First-principles data

compound  case  theory  remark  result
aqueous equilibrium [MoO3(OH)]⁻ + C4H6O6 ⇌ [MoO2(C4H4O6)(OH)(H2O)]⁻  ligand, in any protonation state: L-tartrate  LC-ωPBE-D3(BJ)/SMD//B3LYP-D4 with no outer waters  not checked against measurements, and ωB97M-V/SMD's mean absolute error on binding constants is 8.1 log units  log10 of the equilibrium constant at 25 °C 2.6
the aqueous equilibrium [Ti(OH)4(H2O)2] + HSO4⁻ + H⁺ ⇌ [TiO(SO4)(H2O)4] + H2O  ligand, in any protonation state: sulfate  LC-ωPBE-D3(BJ)/SMD//B3LYP-D4 with no outer waters and a literature proton hydration energy  not checked against measurements, and ωB97M-V/SMD's mean absolute error on binding constants is 8.1 log units  log10 of the equilibrium constant at 25 °C 10.7
the aqueous equilibrium [TaO(OH)3(H2O)2] + C4H6O5 ⇌ [Ta(C4H4O5)(OH)3(H2O)] + 2 H2O  ligand, in any protonation state: L-malate  r2SCAN-D4/SMD//B3LYP-D4 with 12 explicit outer waters  not checked against measurements, and ωB97M-V/SMD's mean absolute error on binding constants is 1.8 log units  log10 of the equilibrium constant at 25 °C 5.1
conversion of [Zr(OH)$_2$(H$_2$O)$_6$]²⁺ to [Zr(C$_5$H$_7$O$_2$)(OH)(H$_2$O)$_4$]²⁺ in water with uptake of one C$_5$H$_8$O$_2$ and loss of 3 H$_2$O  ligand, in any protonation state: acetylacetonate  r2SCAN-D4/SMD//B3LYP-D4 with no outer waters  not checked against measurements, and ωB97M-V/SMD's mean absolute error on binding constants is 8.1 log units  log10 of the equilibrium constant at 25 °C 10.3
the aqueous equilibrium [TiO(C2O4)(OH)2]²⁻ + C2H2O4 ⇌ [Ti(C2O4)2(OH)2]²⁻ + H2O  ligand, in any protonation state: oxalate  PBE0-D3(BJ)/SMD//B3LYP-D4 with 12 explicit outer waters  not checked against measurements, and ωB97M-V/SMD's mean absolute error on binding constants is 1.8 log units  log10 of the equilibrium constant at 25 °C 13.0
aqueous-phase addition reaction [SiO$_2$(OH)$_2$]²⁻ + C$_2$H$_2$O$_4$ → [Si(C$_2$O$_4$)(OH)$_4$]²⁻  ligand, in any protonation state: oxalate  r2SCAN-D4/SMD//B3LYP-D4 with 12 explicit outer waters  not checked against measurements, and ωB97M-V/SMD's mean absolute error on binding constants is 1.8 log units  log10 of the equilibrium constant at 25 °C 5.0
reaction of [TeF(OH)$_3$(H$_2$O)] with HF in water to give [TeF$_2$(OH)$_2$] and 2 H$_2$O  -  PBE0-D3(BJ)/SMD//B3LYP-D4 with no outer waters  not checked against measurements, and ωB97M-V/SMD's mean absolute error on binding constants is 8.1 log units  log10 of the equilibrium constant at 25 °C 7.8
conversion of aqueous [Hf(OH)$_6$]²⁻ to [HfCl(OH)$_5$]²⁻ and H$_2$O by H⁺ and Cl⁻ ions  -  ωB97M-V/SMD//B3LYP-D4 with 12 explicit outer waters plus a DLPNO-CCSD(T) correction found without them  not checked against measurements, and ωB97M-V/SMD's mean absolute error on binding constants is 1.8 log units; a structure keeps a stray imaginary mode  log10 of the equilibrium constant at 25 °C 6.7
binding of HCO$_3$⁻ to [Ti(OH)$_4$(H$_2$O)$_2$] in water with uptake of one H⁺ to form [Ti(HCO$_3$)(OH)$_3$(H$_2$O)$_2$] and H$_2$O  ligand, in any protonation state: carbonate  LC-ωPBE-D3(BJ)/SMD//B3LYP-D4 with no outer waters and a literature proton hydration energy  not checked against measurements, and ωB97M-V/SMD's mean absolute error on binding constants is 8.1 log units  log10 of the equilibrium constant at 25 °C 10.4
binding of CH$_3$O$_3$S⁻ to [TaO(OH)$_3$(H$_2$O)$_2$] in water with uptake of one H⁺ to form [Ta(CH$_3$O$_3$S)(OH)$_4$(H$_2$O)] and H$_2$O  ligand, in any protonation state: methanesulfonate  ωB97M-V/C-PCM//B3LYP-D4 with no outer waters and a literature proton hydration energy  not checked against measurements, and ωB97M-V/SMD's mean absolute error on binding constants is 8.1 log units  log10 of the equilibrium constant at 25 °C 7.0
aqueous equilibrium [MoO3(OH)]⁻ + C2H5NO2 ⇌ [MoO3(C2H4NO2)(H2O)]⁻  ligand, in any protonation state: glycinate  PBE0-D3(BJ)/SMD//B3LYP-D4 with no outer waters  not checked against measurements, and ωB97M-V/SMD's mean absolute error on binding constants is 8.1 log units  log10 of the equilibrium constant at 25 °C -2.6
the aqueous equilibrium [HfF5(OH)]²⁻ + HF ⇌ [HfF6]²⁻ + H2O  -  PBE0-D3(BJ)/SMD//B3LYP-D4 with 12 explicit outer waters  not checked against measurements, and ωB97M-V/SMD's mean absolute error on binding constants is 1.8 log units  log10 of the equilibrium constant at 25 °C 6.2
reaction of [Ti(OH)$_4$(H$_2$O)$_2$] with C$_4$H$_7$NO$_4$ in water to give [Ti(C$_4$H$_6$NO$_4$)(OH)$_3$(H$_2$O)] and 2 H$_2$O  ligand, in any protonation state: L-aspartate  PBE0-D3(BJ)/SMD//B3LYP-D4 with 12 explicit outer waters  not checked against measurements, and ωB97M-V/SMD's mean absolute error on binding constants is 1.8 log units  log10 of the equilibrium constant at 25 °C 7.1
the aqueous equilibrium [SbF(OH)5]⁻ + HF ⇌ [SbF2(OH)4]⁻ + H2O  -  r2SCAN-D4/SMD//B3LYP-D4 with 12 explicit outer waters  not checked against measurements, and ωB97M-V/SMD's mean absolute error on binding constants is 1.8 log units  log10 of the equilibrium constant at 25 °C 3.9
the aqueous equilibrium [MoO3(OH)]⁻ + H3PO4 + H2O ⇌ [MoO2(HPO4)(OH)(H2O)2]⁻  ligand, in any protonation state: phosphate  PBE0-D3(BJ)/SMD//B3LYP-D4 with no outer waters  not checked against measurements, and ωB97M-V/SMD's mean absolute error on binding constants is 8.1 log units  log10 of the equilibrium constant at 25 °C -0.1
aqueous equilibrium [MoO2(O2)(OH)]⁻ + H2O2 ⇌ [MoO(O2)2(OH)(H2O)]⁻  ligand, in any protonation state: peroxide  ωB97M-V/SMD//B3LYP-D4 with 12 explicit outer waters  not checked against measurements, and ωB97M-V/SMD's mean absolute error on binding constants is 1.8 log units  log10 of the equilibrium constant at 25 °C 5.3; standard Gibbs energy of reaction at 25 °C -30.1 kJ/mol
[SnF$_4$(OH)$_2$]²⁻(aq) + HF(aq) ⇌ [SnF$_5$(OH)]²⁻(aq) + H$_2$O  -  ωB97M-V/SMD//B3LYP-D4 with 12 explicit outer waters plus a DLPNO-CCSD(T) correction found without them  not checked against measurements, and ωB97M-V/SMD's mean absolute error on binding constants is 1.8 log units  log10 of the equilibrium constant at 25 °C 5.2
the aqueous equilibrium [Ge(OH)6]²⁻ + H3PO4 ⇌ [Ge(HPO4)(OH)4]²⁻ + 2 H2O  ligand, in any protonation state: phosphate  ωB97M-V/SMD//B3LYP-D4 with no outer waters  not checked against measurements, and ωB97M-V/SMD's mean absolute error on binding constants is 8.1 log units  log10 of the equilibrium constant at 25 °C 23.2; standard Gibbs energy of reaction at 25 °C -132.3 kJ/mol
the aqueous equilibrium [Ge(OH)6]²⁻ + C2H4O2 ⇌ [Ge(C2H3O2)(OH)5]²⁻ + H2O  ligand, in any protonation state: acetate  ωB97M-V/SMD//B3LYP-D4 with 12 explicit outer waters plus a DLPNO-CCSD(T) correction found without them  not checked against measurements, and ωB97M-V/SMD's mean absolute error on binding constants is 1.8 log units  log10 of the equilibrium constant at 25 °C 6.1
the aqueous equilibrium [HfF(OH)3(H2O)3] + HF ⇌ [HfF2(OH)2(H2O)2] + 2 H2O  -  r2SCAN-D4/SMD//B3LYP-D4 with 12 explicit outer waters  not checked against measurements, and ωB97M-V/SMD's mean absolute error on binding constants is 1.8 log units  log10 of the equilibrium constant at 25 °C 5.1
the aqueous equilibrium [PtCl3(OH)3]²⁻ + Cl⁻ + H⁺ ⇌ [PtCl4(OH)2]²⁻ + H2O  -  PBE0-D3(BJ)/SMD//B3LYP-D4 with 12 explicit outer waters  not checked against measurements, and ωB97M-V/SMD's mean absolute error on binding constants is 1.8 log units  log10 of the equilibrium constant at 25 °C 5.3
reaction of [TaO(OH)$_3$(H$_2$O)$_2$] with C$_2$H$_5$NO$_2$ in water to give [Ta(C$_2$H$_4$NO$_2$)(OH)$_4$] and 2 H$_2$O  ligand, in any protonation state: acetohydroxamate  ωB97M-V/SMD//B3LYP-D4 with 12 explicit outer waters  not checked against measurements, and ωB97M-V/SMD's mean absolute error on binding constants is 1.8 log units  log10 of the equilibrium constant at 25 °C 6.4; standard Gibbs energy of reaction at 25 °C -36.4 kJ/mol
complexation of aqueous [Ti(H$_3$SiO$_4$)(OH)$_3$(H$_2$O)$_2$] by H$_4$SiO$_4$ to form [TiO(H$_3$SiO$_4$)$_2$(H$_2$O)$_3$] with loss of H$_2$O  ligand, in any protonation state: silicate  PBE0-D3(BJ)/SMD//B3LYP-D4 with no outer waters  not checked against measurements, and ωB97M-V/SMD's mean absolute error on binding constants is 8.1 log units  log10 of the equilibrium constant at 25 °C 0.4
[B(OH)$_4$]⁻ + H$_2$O$_2$ = [B(HO$_2$)(OH)$_3$]⁻ + H$_2$O (aqueous)  ligand, in any protonation state: peroxide  r2SCAN-D4/SMD//B3LYP-D4 with no outer waters  not checked against measurements, and ωB97M-V/SMD's mean absolute error on binding constants is 8.1 log units  log10 of the equilibrium constant at 25 °C 3.8
complexation of aqueous [MoOF$_3$(OH)(H$_2$O)] by HF to form [MoOF$_4$(H$_2$O)] with loss of H$_2$O  -  ωB97M-V/SMD//B3LYP-D4 with 12 explicit outer waters plus a DLPNO-CCSD(T) correction found without them  not checked against measurements, and ωB97M-V/SMD's mean absolute error on binding constants is 1.8 log units; a species often fell apart among outer waters  log10 of the equilibrium constant at 25 °C -3.8
the aqueous equilibrium [MoO3(OH)]⁻ + C2H4O3 ⇌ [MoO2(C2H2O3)(OH)(H2O)]⁻  ligand, in any protonation state: glycolate  DLPNO-CCSD(T)/CBS//B3LYP-D4 plus ωB97M-V/SMD solvation with no outer waters  not checked against measurements, and ωB97M-V/SMD's mean absolute error on binding constants is 8.1 log units  log10 of the equilibrium constant at 25 °C 1.4
reaction of [Ti(H$_3$SiO$_4$)(OH)$_3$(H$_2$O)$_2$] with H$_4$SiO$_4$ in water to give [TiO(H$_3$SiO$_4$)$_2$(H$_2$O)$_2$] and 2 H$_2$O  ligand, in any protonation state: silicate  r2SCAN-D4/SMD//B3LYP-D4 with 12 explicit outer waters  not checked against measurements, and ωB97M-V/SMD's mean absolute error on binding constants is 1.8 log units  log10 of the equilibrium constant at 25 °C 4.3
reaction of [TiO(H$_2$O)$_5$]²⁺ with C$_2$H$_4$O$_2$ in water to give [TiO(C$_2$H$_4$O$_2$)(H$_2$O)$_4$]²⁺ and H$_2$O  ligand, in any protonation state: acetate  LC-ωPBE-D3(BJ)/SMD//B3LYP-D4 with no outer waters  not checked against measurements, and ωB97M-V/SMD's mean absolute error on binding constants is 8.1 log units  log10 of the equilibrium constant at 25 °C -2.8
complexation of aqueous [Zr(OH)$_4$(H$_2$O)$_2$] by H$_4$SiO$_4$ to form [Zr(H$_3$SiO$_4$)(OH)$_3$(H$_2$O)$_2$] with loss of H$_2$O  ligand, in any protonation state: silicate  ωB97M-V/SMD//B3LYP-D4 with 12 explicit outer waters  not checked against measurements, and ωB97M-V/SMD's mean absolute error on binding constants is 1.8 log units  log10 of the equilibrium constant at 25 °C 4.9; standard Gibbs energy of reaction at 25 °C -27.8 kJ/mol
formation of [TiCl$_4$(H$_2$O)$_2$] and H$_2$O from [TiCl$_3$(OH)(H$_2$O)$_2$], Cl⁻ and H⁺ in aqueous solution  -  DLPNO-CCSD(T)/CBS//B3LYP-D4 plus ωB97M-V/SMD solvation with no outer waters and a literature proton hydration energy  not checked against measurements, and ωB97M-V/SMD's mean absolute error on binding constants is 8.1 log units  log10 of the equilibrium constant at 25 °C 3.7
reaction of [WO$_2$(OH)$_2$(H$_2$O)$_2$] with C$_6$H$_6$O$_3$ in water to give [WO$_2$(C$_6$H$_5$O$_3$)(OH)(H$_2$O)] and 2 H$_2$O  ligand, in any protonation state: maltolate  r2SCAN-D4/SMD//B3LYP-D4 with 12 explicit outer waters  not checked against measurements, and ωB97M-V/SMD's mean absolute error on binding constants is 1.8 log units  log10 of the equilibrium constant at 25 °C 7.3
complexation of aqueous [Hf(C$_2$H$_3$O$_2$)(OH)$_3$(H$_2$O)$_2$] by C$_2$H$_4$O$_2$ to form [Hf(C$_2$H$_3$O$_2$)$_2$(OH)$_2$(H$_2$O)$_2$] with loss of H$_2$O  ligand, in any protonation state: acetate  PBE0-D3(BJ)/SMD//B3LYP-D4 with no outer waters  not checked against measurements, and ωB97M-V/SMD's mean absolute error on binding constants is 8.1 log units  log10 of the equilibrium constant at 25 °C 1.7